DFT results

Calculations on zinc palladium scandium oxide (ZnPdScO$_4$) in C2/c, No. 15 with r2SCAN shifted to the HSE06 gap yield a calculated onset–gap separation (E$_{onset}$ − E$_{gap}$) of 0.54 eV, a photon energy at which the direct absorption coefficient reaches 10 μm⁻¹ of 2.33 eV, an α at 589 nm (direct transitions only) of 0.00 per μm and an ideal solar conversion efficiency of a 0.5 micron thick PV cell without phonon-assisted absorption of 13.4 %.
Calculations on Rb3Ce3MgSe8 in R-3m with r2SCAN+rVV10 yield an average volume per atom of 32.6 Å³ per atom.
Calculations on the La-Cu-Ga compound LaCu$_4$Ga$_6$ in P$\bar{6}$m2, No. 187 with r2SCAN yield a minimum copper–gallium bond distance d$_{min}$ of 2.48 Å and a minimum lanthanum–gallium bond distance d$_{min}$ of 3.19 Å.
With r2SCAN+rVV10, we obtain for AgTeSe4 in P2/c an EFG V$_{zz}$ (Ag) of -5.40 ×10²¹ V/m², an Ag-site field-gradient asymmetry parameter of 0.47, an EFG V$_{zz}$ (Te) of -72.0 ×10²¹ V/m² and a Te-site field-gradient asymmetry parameter of 0.08.
With r2SCAN+rVV10, we obtain for sodium lanthanum neptunium telluride (Na$_3$LaNp$_2$Te$_6$) in C2/m, No. 12 an effective density of states at the valence band edge at room temperature of 1e+19 cm^-3, a VB1–VB2 splitting in the spin channel of the VBM of 0.13 eV and a ΔE to VB top of opposite spin of 0.95 eV.
With r2SCAN, we obtain for YCu12 in I4/mmm a C$_{abs}$/V of a small sphere in water (400–700 nm) of 20 μm²/μm³ and a C$_{abs}$/V of a small sphere in water (700–1350 nm) of 2.6 μm²/μm³.
Calculations on Sc2MgAu4Al in R-3m with r2SCAN yield an incompressibility of 116 GPa.
Calculations on RbWOBr4 in C2/m with r2SCAN+U+rVV10 yield an elastic tensor component C$_{46}$ of -3.6 GPa.
Calculations on calcium platinum antimonide (CaPt$_5$Sb) in R$\bar{3}$, No. 148 with r2SCAN yield an unscreened Drude plasma frequency ħω_p of 2.43 eV, a localised surface plasmon Q factor (−ε$_1$/ε$_2$) for 633 nm light of 0.07, an opaque-surface solar absorptance α$_{sol}$ of 39 %, a visible light transmission (VLT) through a 10 nm film of 19 %, an energy width ΔE of the hyperbolic window of 0.00 eV and a mean imaginary part of the interband dielectric function from 800 to 2500 nm of 46.
With r2SCAN+rVV10, we obtain for C$_{14}$H$_{10}$CdN$_6$S$_2$ in P$\bar{1}$, No. 2 a pressure coefficient of the band gap dE_g/dP of -220 meV/GPa, a calculated dE_g/d ln V of 2.91 eV, a calculated V(∂E$_g$^dir/∂V) of 1.95 eV and a bulk modulus B of 13.2 GPa.
Calculations on silver gallium tin sulfide (Ag$_2$GaSnS$_4$) in I$\bar{4}$, No. 82 with r2SCAN yield a magnetic moment at the Sn site of 0.13 Bohr magnetons and a magnetic moment at the S site of 0.11 Bohr magnetons.
With r2SCAN, we obtain for NiNb3Se6 in P6322 a ρλ product along the least favorable axis of 267 ×10⁻¹⁶ Ω m².
With r2SCAN+U, we obtain for V$_4$O$_3$F$_9$ in P1, No. 1 an effective mass of holes at 5° to the b-axis of 2.0 mₑ and a hole effective mass at 10° from the normal to the bc plane of 13 mₑ.
Calculations on Nd$_2$NCl$_3$ in Pbcn, No. 60 with r2SCAN yield an average volume per atom of 24.2 Å³ per atom.
Calculations on palladium gold boride (Pd$_3$AuB) in C2/m, No. 12 with r2SCAN yield a PDOS(E$_F$) of palladium 4d orbitals per eV per atom of Pd of 0.22, a PDOS(E$_F$) of gold 5d orbitals per eV per atom of Au of 0.13 and a PDOS(E$_F$) of boron 2p orbitals per eV per atom of B of 0.28.
Calculations on neptunium osmium silicide (NpOsSi) in Pnma, No. 62 with r2SCAN yield an unscreened plasma frequency of 1.24 eV, an rms electron group velocity at E$_F$ of 1.31 ×10⁵ m/s, an electrical resistivity times electron MFP of 46.6 ×10⁻¹⁶ Ω m², an ω$_p$,min of 0.73 eV, a maximum plasma frequency of 1.73 eV and a ρλ along the most favorable axis of 26.6 ×10⁻¹⁶ Ω m².
With r2SCAN, we obtain for Ba6Pd2Ag in P-31m (remark: metallic, and in good metals electrons carry most of the heat) an electronic thermal conductivity from the Wiedemann–Franz law at room temperature of 16 W/(m K), a B/G of 2.08, a longitudinal wave velocity of 2.50 km s⁻¹, a transverse sound velocity of 1.35 km s⁻¹, a Debye velocity of 1.51 km s⁻¹, a Debye temperature T$_D$ of 124 K and a κ$_L$,min of 0.22 W/(m K).
Calculations on In$_4$Ba$_5$Te$_4$S$_7$ in Imm2, No. 44 with r2SCAN+rVV10 yield a shear modulus of 17.1 GPa, a Young's modulus E of 44.4 GPa, a Poisson's ratio of 0.30, a density of 4.94 g/cc, a bulk modulus B of 36.1 GPa and an elastic anisotropy index Aᵁ of 0.64.
With r2SCAN, we obtain for Ta2NbWB4 in Amm2 an EFG V$_{zz}$ (Ta) of 4.11 ×10²¹ V/m², a Ta-site field-gradient asymmetry parameter of 0.62, a magnitude of C$_Q$(Ta) of 315 MHz, a Ta NQR frequency ν$_{NQR}$ (highest line) of 64.8 MHz, an EFG V$_{zz}$ (Nb) of -2.82 ×10²¹ V/m² and a Nb-site field-gradient asymmetry parameter of 0.59.
With r2SCAN+U, we obtain for Fe$_2$C$_3$O$_9$ in R3, No. 146 an elastic tensor component C$_{11}$ of 93.9 GPa, an elastic tensor component C$_{12}$ of 36.2 GPa, an elastic tensor component C$_{13}$ of 39.6 GPa, an elastic tensor component C$_{33}$ of 107 GPa, an elastic tensor component C$_{44}$ of 31.7 GPa and an elastic tensor component C$_{14}$ of -8.4 GPa.
With HSE06, we obtain for Ca3Sn2S7 in P63 a calculated E$_g$ of 2.51 eV.
With r2SCAN, we obtain for YHSe in P-6m2 an EFG V$_{zz}$ (Se) of 4.75 ×10²¹ V/m² and a Se-site field-gradient asymmetry parameter of 0.00.
Calculations on Ti2Co2IrPtZn2 in P-4m2 with r2SCAN yield a Pt 5d PDOS per atom integrated over occupied states of 9.0, a Pt 5d-band center vs. E$_F$ (occupied states) of -4.13 eV, a Zn 3d PDOS per atom integrated over occupied states of 9.9 and a Zn 3d-band center vs. E$_F$ (occupied states) of -7.19 eV.
Calculations on NaCSO$_3$Cl$_3$·H$_2$O in P2$_1$/c, No. 14 with r2SCAN+rVV10 shifted to the HSE06 gap yield a refractive index in the long-wavelength limit of 1.64, a high-frequency dielectric constant ε$_∞$ of 2.69, an optical constant n at 589 nm of 1.66, a zero-frequency electronic birefringence Δn(0) of 0.090, a 589 nm birefringence of 0.094 and an Abbe number V$_d$ of 56.
Calculations on C$_2$H$_8$CaO$_6$P$_2$ in C2/c, No. 15 with r2SCAN+rVV10 yield an elastic tensor component C$_{46}$ of -0.2 GPa.
With r2SCAN+rVV10, we obtain for calcium platinum antimonide (Ca$_2$PtSb) in P2$_1$/m, No. 11 an EFG V$_{zz}$ (Sb) of -12.0 ×10²¹ V/m², a Sb-site field-gradient asymmetry parameter of 0.22, a magnitude of C$_Q$(Sb) of 158 MHz and a Sb NQR frequency ν$_{NQR}$ (highest line) of 46.8 MHz.
Calculations on CaCu5 in P6/mmm with r2SCAN yield a mean Bader effective charge Q$_B$ of Ca of 1.40 e and a mean Bader effective charge Q$_B$ of Cu of -0.28 e.
Calculations on HfTiZn2In in Amm2 with r2SCAN yield an interband ε$_2$ at 0.5 eV of 36, an interband ε$_2$ at 0.75 eV of 38, an interband ε$_2$ at 1 eV of 33, an interband ε$_2$ at 1.25 eV of 28, an interband ε$_2$ at 1.5 eV of 24 and an interband ε$_2$ at 2 eV of 20.
Calculations on lithium cerium manganese sulfide (Li$_2$CeMnS$_4$) in Imma, No. 74 with r2SCAN yield an electron effective mass along b of 8.0 mₑ.
With r2SCAN, we obtain for CsRuS$_2$O$_8$ in R$\bar{3}$, No. 148 a maximum sphere-projected spin moment of 0.64 Bohr magnetons.
Calculations on the Li-Co-Al compound LiCo$_5$Al$_6$ in Cmmm, No. 65 with r2SCAN yield an unscreened plasma frequency of 4.06 eV, an rms electron group velocity at E$_F$ of 4.68 ×10⁵ m/s, an electrical resistivity times electron MFP of 14.5 ×10⁻¹⁶ Ω m², an ω$_p$,min of 2.67 eV, a maximum plasma frequency of 4.98 eV and a ρλ along the most favorable axis of 9.83 ×10⁻¹⁶ Ω m².
With r2SCAN+rVV10, we obtain for thallium hexachloroosmate in C2/m, No. 12 a magnetic moment per atom of 0.00 μ_B/atom.